DFT results

When H2O* → OH* + H* on Ru(0001) with 1.9 nm⁻² of preadsorbed 1,3-cyclohexadiene (1.59 nm² cell, chd: 1,3-cyclohexadiene) is calculated with r²SCAN+rVV10//rev-vdW-DF2 (remark: not checked against measurements), the reaction energy with each species adsorbed separately is -0.66 eV. We ran HSE06-D3(BJ)//r²SCAN+rVV10 on the etch step H(g) → H (on the site's own Ge), with the surface's Ge-Ge (the named bond) parted (the first reaction of H• near the Ge-Ge back bond of (*Ge)2GeH2; once the site has reacted with 1 H2) on H/Ge(111) at a coverage of one H on every top-layer Ge atom (1.25 nm² cell) (remark: not checked against measurements) and found that its reaction energy from separated reactants to product is -1.24 eV. When the reaction BH3* + Cl* → BH2* + HCl* on Mo(321) precovered with 7.2 Cl per nm² (1.11 nm² cell) is calculated with r²SCAN+rVV10//rev-vdW-DF2 (remark: not checked against measurements; the layer rearranges into a higher form than its reference, and a lower one may exist), the reaction energy with each species adsorbed separately is 1.69 eV. We ran rev-vdW-DF2 on CH2OH* → CH2* + OH* on the Al/Cu-terminated θ-CuAl2(101) surface (remark: not checked against measurements) and found that its reaction energy with each species adsorbed separately is -1.11 eV. We ran rev-vdW-DF2 on the reaction SiH2Cl2* → SiH2Cl* + Cl* on Si-terminated tetragonal WSi2(112) precovered with 14.5 Si per nm² (1.24 nm² cell) (remark: not checked against measurements; the surface itself rearranges; the layer rearranges into a lower form than its reference; an adsorbed state may be short-lived; the search may have missed a lower arrangement of the layer) and found that its reaction energy with each species adsorbed separately is -1.26 eV. When the reaction TiCl3* → TiCl2* + Cl* (further dissociation; following TiCl4 → TiCl3* + Cl*; the grafted Ti is bonded to two O of the surface) on bare (-111) surface of monoclinic HfO2 (1.31 nm² cell) is calculated with RPBE//r²SCAN+rVV10 (remark: not checked against measurements), the E_rxn is -0.03 eV. When the decomposition of surface-bound CHCCCH to 2 surface-bound CHC fragments on the Rh(100) facet is calculated with optB88-vdW//rev-vdW-DF2 (remark: not checked against measurements), the reaction energy with each species adsorbed separately is -0.21 eV. We ran r²SCAN+rVV10//rev-vdW-DF2 on the elementary step NH2* → NH* + H* on D0₂₃-type ZrAl3(110) with Al termination (remark: not checked against measurements) and found that its reaction energy with each species adsorbed separately is 0.23 eV. When the reaction Si-O + HBr → Si-Br + H-O of one molecule with one Si-O bond in borophosphosilicate glass (BPSG) with 3 B and 2 P atoms per 14 Si atoms (Si28B6P4O75 cell) (at one 1.63 Å bond picked as typical, with the attacked Si bonded to 4 O, and the leaving O to 2 Si at an angle of 141° to the bond) is calculated with r²SCAN+rVV10 (remark: this method missed its lab check on reaction energies; the glass is a bond-switching model), the energy of reaction from the separated gas molecule and glass, negative when energetically favored is 0.84 eV. When the etch step (*O)SiF3 + *Si-F → *O-*Si + SiF4(g) (SiF4 leaving, with a neighbour's F; once the site has reacted with 1 HF) on low-quartz SiO2 (0001) surface capped with F at 9.7 atoms per nm² (1.44 nm² cell) is calculated with rev-vdW-DF2//r²SCAN+rVV10 (remark: not checked against measurements; the atom is taken from another neighbour than the equation's), the reaction energy (to the separated products, at the best site found) is 1.93 eV. When the reaction Hf(NH2)CpCl* → Hf(NH2)Cl* + (Cp)* on Hf/N-terminated HfN(100) is calculated with r²SCAN+rVV10//rev-vdW-DF2 (remark: this method puts whole depositions too far uphill), the reaction energy with each species adsorbed separately is 0.34 eV. We ran r²SCAN+rVV10 on the ligand transfer F* + SiCl4 → Cl* + SiFCl3, which hands Cl to a top Al atom (originally bonded to 3 O and 3 F; already with 2 Cl in place of as many F) on fluorinated (0001)-oriented alpha-phase Al2O3, fluorine areal density 15.3×10¹⁴ cm⁻² (1.37 nm² cell) (remark: not checked against measurements; a surface atom is also pulled from its site; the product has a lower form) and found that its energy of reaction between the separated reactants and the separated products is 2.10 eV and its ΔE_des of the gaseous product is 0.79 eV. When the reaction cyclo[CH2CH2CHCHCH2CHCHCH]* → cyclo[CCHCH2CH2CHCHCH2CH]* + H* on Pt(111) is calculated with RPBE//rev-vdW-DF2 (remark: not checked against measurements), the reaction energy with each species adsorbed separately is 0.16 eV. When the reaction Ti(cyclo[CCHCHCHCH])Cl3* → TiCl3* + cyclo[CCHCHCHCH]* on Si-terminated C49-TiSi2(021) (axes a < c < b) is calculated with rev-vdW-DF2 (remark: this method puts whole depositions too far uphill; the surface itself rearranges), the reaction energy with each species adsorbed separately is 0.06 eV. We ran RPBE//r²SCAN+rVV10 on the reaction Cl* + H* → HCl(g) (recombinative desorption) at two top atoms that face each other across a trough (In-Cl and P-H) on otherwise clean InP(110) surface (1.47 nm² cell) (remark: not checked against measurements) and found that its energy change of reaction, final state = separated products is 0.84 eV, its reaction energy to the adsorbed products, before desorption is 0.87 eV and its energy of desorption of the gaseous product is -0.03 eV. When the reaction SiH3CH3* → CH3* + SiH3* on Si-terminated PtSi(011) (axes b < a < c) precovered with 6.3 Cl per nm² (1.58 nm² cell) is calculated with r²SCAN+rVV10//rev-vdW-DF2 (remark: not checked against measurements; the surface itself rearranges), the reaction energy with each species adsorbed separately is 0.43 eV.